Computed values

Zr4CoPd (1 1 0) (P4/mcc), slab thickness = 9.1 Å; r2SCAN+rVV10; computed VBM–CBM gap: 0.00 eV
Co2Pd3Pt5Cu6 (P1); EAM (force field); elastic Debye temperature θD: 275.5 K
Pd5Cu2Sb (1 0 0) (I4/mmm), slab thickness = 6.1 Å; PBEsol; DOS within ~0.2 eV of EF: 0.611 states/eV per atom
Cs2SrCdAs2 (P-4m2); revPBE0; computed widest gap in the density of states around EF: 1.834 eV; computed energy gap between occupied and unoccupied states: 1.834 eV
Cd3Hg2ZnSbSe5 (Cm), distant dopant pair; PBEsol; E_int of the pair (< 0 for attraction): 0.006 eV
La2AuGe (P21/m), neutral La_Au center, relative to the pure elements, supercell of 32 atoms; PBEsol; formation energy E_f: 1.64 eV
Pt2Ag (P-3m1); LDA; computed VBM–CBM gap: 0.00 eV
FeSi-type PtAl, Ta_Pt center, sublattice concentration 1/32; OFR2; DOS within ~0.4 eV of EF: 0.235 states/eV per atom
FeIrGa (P-62m); PET-OMat-S (machine-learned potential); mean atomic volume: 14.2 Å^3/atom
Ti4InC2P (P-6m2), Ta_Ti center (site 2 of 2), sublattice concentration 1/16; HSE06; ΔE_sub: 0.20 eV
Fe4PtNi, film with its surfaces parallel to the (110) planes, thickness: approx. 8 Å, indexing: ordered cell, substitution: Ru for outermost Fe; PBEsol; DOS within ~0.2 eV of EF: 1.263 states/eV per atom; DOS spin polarization near EF: -10.53 %; maximum spin magnetic moment on a single atom: 2.514 μ_B
Ruddlesden-Popper Sr3Fe2O6 (I4/mmm), (101) surface, 11.2 Å film; r2SCAN+rVV10 (remark: not the ground state); net magnetic moment μ: 0.88 μB per atom
Ru4Co3Ir5 (C2); TM; net magnetic moment μ: 0.22 μB per atom
ordered ZnS0.625Te0.375 (P3m1), Cd_Zn center (site 6 of 8), sublattice concentration 1/32; HSE06; computed widest gap in the density of states around EF: 1.126 eV; computed energy gap between occupied and unoccupied states: 1.126 eV
ordered Cd0.875Hg0.125O (Cmmm); HSE06+D3(BJ); computed VBM–CBM gap: 0.18 eV
Fe2Co3Pt5 (1 1 0) (P4/mmm), slab thickness = 7.6 Å; PBEsol; DOS within ~0.2 eV of EF: 1.187 states/eV per atom; DOS spin polarization near EF: -54.06 %; maximum spin magnetic moment on a single atom: 3.143 μ_B
YSc2InN4 (Imma), (110) surface, 6.9 Å film; PBEsol; electron affinity (EA): 2.63 eV
Hf5Mn4Ru (P4/mmm); HSE06 (remark: doubtful: it includes the strain energy of another functional's geometry); formation energy per atom: -0.05 eV per atom
HfMoSn2Se8 (C2/m); PBEsol+DMFT (remark: not the ground state); largest persistent d-electron local moment in the paramagnet: 1.298 μ_B; largest unscreened (instantaneous) d-shell local moment: 2.147 μ_B; quasiparticle mass renormalisation: 1.931
V3C (1 0 0) (Pmmn), slab thickness = 8.3 Å; PBEsol; E_surf: 2.90 J/m2
FeIr4Co3 (C2/m), Ni_Ir center, sublattice concentration 1/16; r2SCAN+rVV10; DOS within ~0.4 eV of EF: 1.107 states/eV per atom; DOS spin polarization near EF: -9.69 %; total spin magnetic moment of the cell: 45.9 μ_B; maximum spin magnetic moment on a single atom: 3.181 μ_B
In2AlP3 (C2221), Sn_In center (site 1 of 2), sublattice concentration 1/8; r2SCAN (remark: doubtful); ΔE_sub: 1.45 eV
Ti2NbRu3, film with its surfaces parallel to the (110) planes, parent-cubic {110} orientation, with a thickness of about 9 Å; rev-vdW-DF2; DOS within ~0.2 eV of EF: 0.710 states/eV per atom
BaPd4SnP2 (P4/mmm), neutral Pd_Sn center, cell size N_atoms = 32; HSE03; DOS within ~0.4 eV of EF: 0.468 states/eV per atom
Zr2Co12P7 (P-6), B_P center (site 1 of 3), sublattice concentration 1/14; r2SCAN (remark: doubtful: the average over energy may be far from the value at the Fermi level itself, and can even change the other way); DOS spin polarization near EF: 13.20 %
Mg2CdY3PtCu2 (Amm2); PET-OMat-S (machine-learned potential); formation energy per atom: -0.47 eV per atom
Rb5Au3O2 (Pbam), (100) surface, 14.6 Å film; PET-MAD-S 1.6+D3(BJ) (machine-learned potential); E_surf: 0.43 J/m2
ordered Ta1.5Nb0.5CN (P3m1), neutral V_Nb center, cell size N_atoms = 32; LDA; DOS within ~0.4 eV of EF: 0.504 states/eV per atom
Mg5AgZn2 (Fmmm), neutral Ag vacancy, 32-atom cell; LDA; DOS within ~0.4 eV of EF: 0.330 states/eV per atom
Be2Zn2TeSe3 (Pm); PBEsol; mean electronic dielectric constant ε∞: 7.149; mean long-wavelength refractive index: 2.674
Zr3TaC2N2 (R-3m), neutral N_C center, cell size N_atoms = 32; PBEsol; DOS within ~0.4 eV of EF: 0.298 states/eV per atom
SrTiP2O8 (C2/c), Ge_P center, sublattice concentration 1/8; PBEsol; total spin magnetic moment of the cell: 1 μ_B; maximum spin magnetic moment on a single atom: 0.321 μ_B